Task: estimate the DFT-PBEsol result for neutral interstitial Y (Y_i) in Y4MgTe5 (space group I4/m) (30-atom host supercell).
Answer: electronic DOS in a window of about ±0.4 eV centered on the Fermi energy 0.573 states/eV per atom

Q: What does rMS-RPBEl give for AlRu4Hf3 (space group R-3m)?
A: The electronic DOS in a window of about ±0.4 eV centered on the Fermi energy is 0.392 states/eV per atom.

Q: What does DFT-HSE06 give for Li substituting for Zn (next to 4 Ca and 4 La) in CaLa2Zn3 (space group P4/mmm) (1 in 12)?
A: The electronic DOS in a window of about ±0.4 eV centered on the Fermi energy is 0.650 states/eV per atom.

Q: What does optB88-vdW give for SnPt2STe4Se (space group Cm)?
A: The electronic DOS in a window of about ±0.4 eV centered on the Fermi energy is 0.254 states/eV per atom.

Q: What does DFT-r2SCAN give for a substitutional Pb impurity at the Ga site (PbGa) (8-fold site) in Ga3Pt4YLa2 (space group C222) (sublattice concentration 1/9)?
A: The electronic DOS in a window of about ±0.4 eV centered on the Fermi energy is 0.594 states/eV per atom.

Task: estimate the MN12-SX result for a substitutional Ni impurity at the Pt site (NiPt) (10-fold site) in Al21Pt8 (space group I41/a) (sublattice concentration 1/16).
Answer: electronic DOS in a window of about ±0.4 eV centered on the Fermi energy 0.168 states/eV per atom

Q: What does r2SCAN+SOC give for Ag4Au5 (space group I4/mmm)?
A: The electronic DOS in a window of about ±0.4 eV centered on the Fermi energy is 0.271 states/eV per atom.

Q: What does DFT-PBEsol give for a substitutional Ga impurity at the Sc site (GaSc) (next to 3 Se and 3 Te) in Sc3Te2Se2 (space group P-1) (sublattice concentration 1/12)?
A: The electronic DOS in a window of about ±0.4 eV centered on the Fermi energy is 0.315 states/eV per atom.

Q: What does MVS give for a neutral vacancy on the La sublattice (VLa) (next to 4 Ga and 4 Zn) in GaZn2La3 (space group Cmmm) (24-atom host supercell)?
A: The electronic DOS in a window of about ±0.4 eV centered on the Fermi energy is 0.911 states/eV per atom.

Task: estimate the DFT-PBEsol result for a substitutional Pb impurity at the Al site (PbAl) (14-fold site) in Al8Cu4Ca (space group C2/m) (sublattice concentration 1/16).
Answer: electronic DOS in a window of about ±0.4 eV centered on the Fermi energy 0.259 states/eV per atom

Task: estimate the DFT-PBEsol result for a substitutional Pd impurity at the Au site (PdAu) (site 2 of 2) in InAu4Ca5 (space group P4/mmm) (sublattice concentration 1/16).
Answer: electronic DOS in a window of about ±0.4 eV centered on the Fermi energy 0.551 states/eV per atom

Q: What does optB88-vdW give for V7SiAl4C4 (space group Aem2) (long dopant–dopant distance)?
A: The electronic DOS in a window of about ±0.4 eV centered on the Fermi energy is 0.567 states/eV per atom.